Calculated properties

With B2GP-PLYP-D3(BJ)//ωB97X-D3(BJ), we obtain for the gas-phase dissociation PtCl → Pt + Cl (remark: not checked against measurements; a ground state's spin is unsure) a bond dissociation energy at 0 K of 3.25 eV. Calculations on the gas-phase dissociation TiCp(OMe)2 → Ti(OMe)2 + Cp with ωB97M-V//ωB97X-D3(BJ) (remark: not checked against measurements) yield a bond dissociation energy at 0 K of 4.02 eV. Calculations on the gas-phase dissociation NbO(OMe)3 → NbO(OMe)2 + OCH3 with ωB97M-V//ωB97X-D3(BJ) (remark: not checked against measurements) yield a bond dissociation energy at 0 K of 4.53 eV. With PBE0-D3(BJ)//ωB97X-D3(BJ), we obtain for the dissociation of N$_2$O into N$_2$ and O in the gas phase (parent molecule: nitrous oxide) (remark: not checked against measurements) a bond dissociation energy at 0 K of 2.02 eV. Calculations on the gas-phase dissociation BH3(py) → BH2(py) + H (py: pyridine) with B2GP-PLYP-D3(BJ)//ωB97X-D3(BJ) (remark: not checked against measurements) yield a bond dissociation energy at 0 K of 3.05 eV. With r2SCAN-D4//ωB97X-D3(BJ), we obtain for the dissociation of Si$_2$H$_6$ into Si$_2$H$_5$ and H in the gas phase (remark: not checked against measurements) a bond dissociation energy at 0 K of 3.58 eV. Calculations on the gas-phase dissociation Nb(NtBu)H3 → Nb(NtBu)H2 + H with CCSD(T)//ωB97X-D3(BJ) (remark: not checked against measurements; some of this molecule's thresholds have a large triples correction) yield a bond dissociation energy at 0 K of 3.08 eV. With PBE0-D3(BJ)//ωB97X-D3(BJ), we obtain for the gas-phase dissociation AlMe(NMe2) → Al(NMe2) + CH3 (remark: not checked against measurements) a bond dissociation energy at 0 K of 1.75 eV. Calculations on the gas-phase dissociation Se(OMe)2 → Se(OMe) + OCH3 with CCSD(T)//ωB97X-D3(BJ) (remark: not checked against measurements) yield a bond dissociation energy at 0 K of 2.51 eV. Calculations on the dissociation of SiClBr into SiCl and Br in the gas phase with CCSD(T)//ωB97X-D3(BJ) (remark: not checked against measurements) yield a bond dissociation energy at 0 K of 3.68 eV. Calculations on the gas-phase dissociation Si(NH2)(OMe) → Si(OMe) + NH2 with r2SCAN-D4//ωB97X-D3(BJ) (remark: not checked against measurements) yield a bond dissociation energy at 0 K of 4.26 eV. Calculations on the gas-phase dissociation n-C5H12 → nBu + CH3 (parent molecule: pentane) with B2GP-PLYP-D3(BJ)//ωB97X-D3(BJ) (remark: not checked against measurements) yield a bond dissociation energy at 0 K of 3.67 eV. Calculations on the gas-phase dissociation RhCp(C4H6) → Rh(C4H6) + Cp (ligand: butadiene) with PBE0-D3(BJ)//ωB97X-D3(BJ) (remark: not checked against measurements) yield a bond dissociation energy at 0 K of 4.32 eV. Calculations on the dissociation of SnFBr into SnF and Br in the gas phase with r2SCAN-D4//ωB97X-D3(BJ) (remark: not checked against measurements) yield a bond dissociation energy at 0 K of 3.57 eV. With CCSD(T)//ωB97X-D3(BJ), we obtain for the dissociation of SnH$_3$ into SnH$_2$ and H in the gas phase (remark: not checked against measurements) a bond dissociation energy at 0 K of 2.01 eV. With r2SCAN-D4//ωB97X-D3(BJ), we obtain for the InCl + AsH$_3$ dissociation channel of the isolated InCl(AsH$_3$) molecule (remark: not checked against measurements) a bond dissociation energy at 0 K of 0.16 eV. Calculations on the vapor-phase elimination of atomic Br from WBr6 to give WBr5 with PBE0-D3(BJ)//ωB97X-D3(BJ) (remark: not checked against measurements) yield a bond dissociation energy at 0 K of 1.45 eV. With r2SCAN-D4//ωB97X-D3(BJ), we obtain for the gas-phase dissociation SiMeI3 → SiMeI2 + I (remark: not checked against measurements) a bond dissociation energy at 0 K of 2.92 eV. Calculations on the gas-phase dissociation Mo(PhEt)(CO)3 → Mo(PhEt)(CO)2 + CO (PhEt: ethylbenzene) with PBE0-D3(BJ)//ωB97X-D3(BJ) (remark: not checked against measurements) yield a bond dissociation energy at 0 K of 2.39 eV. Calculations on the gas-phase dissociation Mo(EtCp)(CO)2 → Mo(CO)2 + EtCp with PBE0-D3(BJ)//ωB97X-D3(BJ) (remark: not checked against measurements; a ground state's spin is unsure) yield a bond dissociation energy at 0 K of 4.31 eV. Calculations on the gas-phase dissociation TiF2(NH3) → TiF2 + NH3 with B2GP-PLYP-D3(BJ)//ωB97X-D3(BJ) (remark: not checked against measurements) yield a bond dissociation energy at 0 K of 1.21 eV. Calculations on the BH$_2$ + SiH$_3$ dissociation channel of the isolated BH$_2$(SiH$_3$) molecule with r2SCAN-D4//ωB97X-D3(BJ) (remark: not checked against measurements) yield a bond dissociation energy at 0 K of 3.40 eV. With ωB97M-V//ωB97X-D3(BJ), we obtain for the gas-phase dissociation InH2(NEt2) → InH2 + NEt2 (remark: not checked against measurements) a bond dissociation energy at 0 K of 2.65 eV. Calculations on the dissociation of MoO$_2$HCl into Mo(O)HCl and O in the gas phase with CCSD(T)//ωB97X-D3(BJ) (remark: not checked against measurements; some of this molecule's thresholds have a large triples correction) yield a bond dissociation energy at 0 K of 6.40 eV.